Simulation summary

According to DFT (r2SCAN), the (001) surface of SrCa2Ir (Cmcm) (13.8 Å film) has an avg. NN distance rNN of 2.968 Å, a z_max − z_min of the slab's atomic positions of 12.72 Å and a min. internuclear distance of 2.873 Å.

At the DFT (r2SCAN) level, the (110) Al4PdSi surface (I41/amd) (10.5 Å thick film) shows an avg. NN distance rNN of 2.517 Å, a z_max − z_min of the slab's atomic positions of 8.601 Å and a min. internuclear distance of 2.453 Å.

At the DFT (r2SCAN) level, the (0001) SnPd2Ti2 surface (R-3m) (9.5 Å thick film) shows an avg. NN distance rNN of 2.651 Å, a z_max − z_min of the slab's atomic positions of 7.832 Å and a min. internuclear distance of 2.567 Å.

According to DFT (PBEsol), a (001)-oriented slab of HfCdF6 (around 8 angstroms thick, outermost fluorine swapped out for chlorine) has an avg. NN distance rNN of 2.085 Å, a vertical distance between the top and bottom atoms of 9.331 Å and a shortest interatomic distance between a substituted site and the remainder of the film of 2.345 Å.

According to DFT (r2SCAN), the (11-20) In4P2AsSb surface (P3m1) (8.6 Å thick film) has an avg. NN distance rNN of 2.586 Å, a z_max − z_min of the slab's atomic positions of 7.682 Å and a min. internuclear distance of 2.492 Å.

According to DFT (r2SCAN), the (010) Ni2CoTe2 surface (Ibam) (20.7 Å thick film) has an avg. NN distance rNN of 2.473 Å, a z_max − z_min of the slab's atomic positions of 18.84 Å and a min. internuclear distance of 2.455 Å.

According to DFT (r2SCAN), the (110) Ru5NbSi4 surface (P4/mmm) (4.1 Å thick film) has an avg. NN distance rNN of 2.483 Å, a z_max − z_min of the slab's atomic positions of 2.430 Å and a min. internuclear distance of 2.448 Å.

According to r²SCAN+D3(BJ), a free-standing 2D crystal of cadmium dichloride (R-3m) (1L nanosheet) has an avg. NN distance rNN of 2.645 Å, a vertical distance between the top and bottom atoms of 2.906 Å and a unit cell dimension a of 3.828 Å.

At the DFT (r2SCAN) level, the (110) Fe3RuTi4 surface (P4/mmm) (8.4 Å thick film) shows an avg. NN distance rNN of 2.475 Å, a z_max − z_min of the slab's atomic positions of 6.397 Å and a min. internuclear distance of 2.364 Å.

According to DFT (r2SCAN), the (010) LaAsS surface (Pnma) (7.9 Å thick film) has an avg. NN distance rNN of 2.713 Å, a z_max − z_min of the slab's atomic positions of 6.309 Å and a min. internuclear distance of 2.600 Å.

According to DFT (r2SCAN), the (001) surface of Ta2MoO6 (P42/mnm) (8.5 Å film) has an avg. NN distance rNN of 1.961 Å, a z_max − z_min of the slab's atomic positions of 7.198 Å and a min. internuclear distance of 1.914 Å.

At the DFT (r2SCAN) level, the (110) surface of Ca2HgSn (Fm-3m) (10.7 Å film) shows an avg. NN distance rNN of 3.246 Å, a z_max − z_min of the slab's atomic positions of 8.135 Å and a min. internuclear distance of 3.200 Å.

At the hybrid DFT (HSE06) level, the (100) TaCaNO2 surface (I4/mcm) (10.9 Å thick film) shows an avg. NN distance rNN of 2.030 Å, a z_max − z_min of the slab's atomic positions of 9.989 Å and a min. internuclear distance of 1.839 Å.

At the DFT (PBEsol) level, a (100)-oriented slab of Ag2Pd5Sc (film thickness ca. 8 Å, Miller indices {110} in the underlying tetragonal lattice, Cu substitution at the outermost Ag positions) shows an avg. NN distance rNN of 2.667 Å, a vertical distance between the top and bottom atoms of 5.840 Å and a shortest interatomic distance between a substituted site and the remainder of the film of 2.627 Å.

At the DFT (r2SCAN) level, the (010) Al2B3As3Sb2 surface (Imm2) (3.7 Å thick film) shows an avg. NN distance rNN of 2.218 Å, a z_max − z_min of the slab's atomic positions of 3.511 Å and a min. internuclear distance of 1.995 Å.

At the DFT (r2SCAN) level, the (101) Cu3Ag7 surface (P4/mmm) (8.4 Å thick film) shows an avg. NN distance rNN of 2.665 Å, a z_max − z_min of the slab's atomic positions of 7.619 Å and a min. internuclear distance of 2.416 Å.

According to DFT (PBEsol), a (10-10) film of MgNi2In (about 11 Å thick (on the ordered crystal's own axes), with Ga for the outermost In) has an avg. NN distance rNN of 2.448 Å, a vertical distance between the top and bottom atoms of 9.425 Å and a shortest interatomic distance between a substituted site and the remainder of the film of 2.409 Å.

According to DFT (PBEsol), the (110) surface of Mg2Y6C (C2/m) (11.4 Å film) has an avg. NN distance rNN of 2.616 Å, a z_max − z_min of the slab's atomic positions of 8.483 Å and a min. internuclear distance of 2.384 Å.

At the DFT (r2SCAN) level, the (11-20) surface of Y2Ni2Te (P-6m2) (6.0 Å film) shows an avg. NN distance rNN of 2.633 Å, a z_max − z_min of the slab's atomic positions of 4.532 Å and a min. internuclear distance of 2.216 Å.

According to DFT (PBEsol), a (101)-oriented slab of AuMgBa (roughly 12 angstroms thick, using the ordered phase's crystallographic axes, outermost gold atoms replaced by copper) has an avg. NN distance rNN of 2.905 Å, a vertical distance between the top and bottom atoms of 10.61 Å and a shortest interatomic distance between a substituted site and the remainder of the film of 2.550 Å.

At the DFT (r2SCAN) level, the (100) Al5Ni3Ru2 surface (Cmmm) (4.1 Å thick film) shows an avg. NN distance rNN of 2.489 Å, a z_max − z_min of the slab's atomic positions of 2.166 Å and a min. internuclear distance of 2.459 Å.

At the hybrid DFT (HSE06) level, the (010) In5P2As2Sb surface (Cm) (8.6 Å thick film) shows an avg. NN distance rNN of 2.581 Å, a z_max − z_min of the slab's atomic positions of 7.501 Å and a min. internuclear distance of 2.517 Å.

According to DFT (r2SCAN), the (10-11) Mo3N2 surface (R-3c) (8.3 Å thick film) has an avg. NN distance rNN of 2.045 Å, a z_max − z_min of the slab's atomic positions of 7.359 Å and a min. internuclear distance of 1.961 Å.

At the DFT (r2SCAN) level, the (110) η-trimanganese dinitride surface (I4/mmm) (5.9 Å thick film) (remark: not the ground state) shows an avg. NN distance rNN of 1.988 Å, a z_max − z_min of the slab's atomic positions of 4.244 Å and a min. internuclear distance of 1.931 Å.

At the DFT (r2SCAN) level, the (110) AlIrSc2 surface (P4/mmm) (11.6 Å thick film) shows an avg. NN distance rNN of 2.778 Å, a z_max − z_min of the slab's atomic positions of 9.519 Å and a min. internuclear distance of 2.635 Å.

According to hybrid DFT (HSE06), the (0001) RbFr2Sb surface (P63/mmc) (18.0 Å thick film) has an avg. NN distance rNN of 3.924 Å, a z_max − z_min of the slab's atomic positions of 16.46 Å and a min. internuclear distance of 3.745 Å.

At the hybrid DFT (HSE06) level, the (10-11) surface of SrAl2Ge2O8 (P-3) (11.9 Å film) shows an avg. NN distance rNN of 1.775 Å, a z_max − z_min of the slab's atomic positions of 10.90 Å and a min. internuclear distance of 1.677 Å.

According to DFT (r2SCAN), the (10-10) Zn3PdPt2Zr3 surface (P-62m) (12.4 Å thick film) has an avg. NN distance rNN of 2.644 Å, a z_max − z_min of the slab's atomic positions of 10.67 Å and a min. internuclear distance of 2.573 Å.

At the DFT (r2SCAN) level, the (010) Zr3Ni2Ge4 surface (C2/m) (4.0 Å thick film) shows an avg. NN distance rNN of 2.454 Å, a z_max − z_min of the slab's atomic positions of 2.496 Å and a min. internuclear distance of 2.384 Å.

At the DFT (r2SCAN) level, the (110) Ga2ZnY3 surface (P4/mmm) (9.9 Å thick film) shows an avg. NN distance rNN of 3.046 Å, a z_max − z_min of the slab's atomic positions of 7.666 Å and a min. internuclear distance of 3.020 Å.

According to DFT (r2SCAN), the (001) RhMg2Sr surface (Cmcm) (12.0 Å thick film) has an avg. NN distance rNN of 2.794 Å, a z_max − z_min of the slab's atomic positions of 10.88 Å and a min. internuclear distance of 2.662 Å.

According to DFT (r2SCAN), the (11-20) AlPt2Y surface (R-3m) (6.5 Å thick film) has an avg. NN distance rNN of 2.604 Å, a z_max − z_min of the slab's atomic positions of 4.173 Å and a min. internuclear distance of 2.511 Å.